Computed values

Q: What does optB86b-vdW give for WRu2Ni (P4/mmm) (+2% uniaxial strain along [001])?
A: The average DOS within approximately ±0.2 eV of the Fermi level is 0.659 states/eV per atom, the Fermi-surface average of vF is 4.265 10⁵ m/s, the strain energy Es is 3.900 meV per atom and the σ_uniaxial (tensile > 0) is 4.937 GPa.

Task: estimate the HSE result for Zn3AuIr2 (P4/mmm).
Answer: average DOS within approximately ±0.2 eV of the Fermi level 0.196 states/eV per atom, G_Hill 78.78 GPa, polycrystalline Young's modulus (Hill) 206.5 GPa, elastic tensor component C11 254.1 GPa, elastic tensor component C12 149.7 GPa and elastic tensor component C13 140.6 GPa

Task: estimate the r²SCAN result for Nb3Mo5 (Fmmm).
Answer: average DOS within approximately ±0.2 eV of the Fermi level 0.474 states/eV per atom

Task: estimate the LDA result for GaInCa2N2 (P4mm) (pressure: 3 GPa).
Answer: average DOS within approximately ±0.2 eV of the Fermi level 0.136 states/eV per atom

Task: estimate the HSE12s result for AgCd2Fe (P4/mmm) (+2% (001) biaxial strain).
Answer: average DOS within approximately ±0.2 eV of the Fermi level 0.296 states/eV per atom, spin polarisation near the Fermi level -29.86 % and highest spin magnetic moment among all atomic sites 3.619 Bohr magnetons

Q: What does HSE give for Zr6CoIn2 (P-62m)?
A: The average DOS within approximately ±0.2 eV of the Fermi level is 0.963 states/eV per atom, the G_Hill is 53.07 GPa, the polycrystalline Young's modulus (Hill) is 136.7 GPa, the elastic tensor component C11 is 177.6 GPa, the elastic tensor component C12 is 84.72 GPa and the elastic tensor component C13 is 64.85 GPa.

Q: What does GGA-PBEsol give for BaPdAgGa (R3m)?
A: The average DOS within approximately ±0.2 eV of the Fermi level is 0.585 states/eV per atom, the Fermi-surface average of vF is 5.163 10⁵ m/s, the G_Hill is 19.87 GPa, the polycrystalline Young's modulus (Hill) is 53.09 GPa, the elastic tensor component C11 is 101.6 GPa and the elastic tensor component C12 is 50.66 GPa.

Q: What does HSE06+D3(BJ) give for AlSe (P63/mmc)?
A: The average DOS within approximately ±0.2 eV of the Fermi level is 0.413 states/eV per atom, the Fermi-surface average of vF is 6.968 10⁵ m/s and the energy relative to the R3m phase is 467.3 meV per atom.